First-principles data

When Co2NiIrAl4 (space group P4/mmm, No. 123) (1:1 superlattice) is calculated with PET-OMat-S (machine-learned potential), the volume per atom is 12 Å^3/atom.
When AlGaAsP (space group Pmm2) (2 + 2 superlattice) is calculated with GW (G₀W₀@PBE), the calculated band gap is 2.1 eV.
We ran LDA on Ga4PAsBi2 (space group Cm, No. 8) (remark: doubtful: it includes the strain energy of another functional's geometry) and found that its enthalpy of formation is 0.0 eV per atom.
When SnGeSeS (space group Pm) (2 + 2 superlattice) is calculated with LDA (remark: doubtful), the electron effective mass is 0.26 m_e.
When Zr2MoWGe4Si4 (space group Pmc21, No. 26) (2:2 superlattice) is calculated with r2SCAN+SOC, the DOS within ~0.4 eV of E_F is 0.336 states/eV per atom.
When CuAu-ordered GaP0.5As0.5 is calculated with PBEsol+D3(BJ), the Debye temperature from elastic wave velocities is 374.1 K.
When CdNiO2 (space group P3m1, No. 156) is calculated with optB88-vdW (remark: doubtful: it includes the strain energy of another functional's geometry), the enthalpy of formation is -0.9 eV per atom.
We ran MACE-MPA-0 (machine-learned potential) on TaVNb2C2N2 (space group Pm) (1 + 1 superlattice) and found that its Debye temperature from elastic wave velocities is 528.5 K.
When Nb2Mo2W2IrPt (space group P1) (2 + 2 superlattice) is calculated with r²SCAN, the volume per atom is 16 Å^3/atom.
When Na2Sb2S3Te (space group Cm) is calculated with GGA-PBE, the ρ is 4.062 g/cm³, the mean nearest-neighbour distance is 2.714 Å, the lattice parameter a is 14.21 Å, the lattice constant b is 4.086 Å, the c-axis length is 7.286 Å and the cell angle beta (conventional cell) is 97.24 deg.
We ran revPBE on MgVAsP (space group P-6m2, No. 187) (2:2 superlattice) and found that its magnetization M is 0.0 μB per atom.
We ran PW91 on TiSiS4 (space group Cmmm, No. 65) (remark: doubtful: it includes the strain energy of another functional's geometry) and found that its enthalpy of formation is -0.8 eV per atom.
When a freestanding sheet of WS2 is calculated with optB88-vdW, the ionization potential is 6.0 eV.
We ran GGA-PBE on TiSiGe2 (space group P-4m2, No. 115) (2:2 superlattice) and found that its volume per atom is 24 Å^3/atom.
We ran GGA-PBE on Cu2TlInSe2S2 (space group P-4, No. 81) (2:2 superlattice) and found that its volume per atom is 24 Å^3/atom.
When H2Cd2O2BrCl (space group P3m1) (1 + 1 superlattice) is calculated with SevenNet-l3i5 (machine-learned potential), the compression modulus is 32 GPa.
We ran SevenNet-0 (machine-learned potential) on Cs2AgAuO2 (space group Amm2, No. 38) (2:2 superlattice) and found that its volume per atom is 31 Å^3/atom.
We ran GGA-PBEsol on NiPd (space group P4/nmm, No. 129) (2:2 superlattice) and found that its ρ is 10.92 g/cm³, its mean nearest-neighbour distance is 2.495 Å, its lattice parameter a is 2.659 Å, its c-axis length is 7.107 Å, its average distance from Ni to its 12 nearest neighbors is 2.550 Å and its average distance from Pd to its 12 nearest neighbors is 2.677 Å.
We ran GGA-PBEsol on Si6GeCSn4 (space group Pm, No. 6) (1:1 superlattice) and found that its ρ is 4.586 g/cm³, its mean nearest-neighbour distance is 2.304 Å, its lattice parameter a is 5.643 Å, its lattice constant b is 3.811 Å, its c-axis length is 12.26 Å and its cell angle beta (conventional cell) is 90.09 deg.
We ran GGA-PBE on ScTaO4 (space group Cmmm, No. 65) and found that its compression modulus is 187 GPa.
We ran LDA on a freestanding sheet of BiSbSe2Te (bilayer, one layer rotated by 180°, Se directly above Te) and found that its ionization potential is 5.5 eV.
When a freestanding sheet of MoTe2 is calculated with rev-vdW-DF2, the electron affinity χ is 4.0 eV.
We ran GGA-PBEsol on TiNbCuRuAl4 (space group P-4m2) (2 + 2 superlattice) and found that its enthalpy of formation is -0.3 eV per atom.
We ran GGA-PBEsol on CuAu-I Al0.5Ga0.5As (remark: doubtful) and found that its electron effective mass is 0.08 m_e.